Formula	System	Functional	Remark	Atomic spin population (Voronoi partitioning) [electrons]
diamond cubic Si	interstitial Ca (Ca$_{i}$), charge +1, spin 1/2, about C3v symmetry, nucleus: Si with 4 Si at 2.34 to 2.50 Å and 1 Ca at 2.83 Å, 2.83 Å from the atom with the most spin, mean of 3 alike	PBEsol on HSE06 geometries	probably depends on the cell's size	0.037